First-principles data

With DFT-r2SCAN, we obtain for La2YIrO7 (space group Ama2) (remark: doubtful: the cell and its end members may not have kept one structure) an energy of mixing from La3IrO7 and Y3IrO7 in the Cmcm structure of -8.745 meV/atom.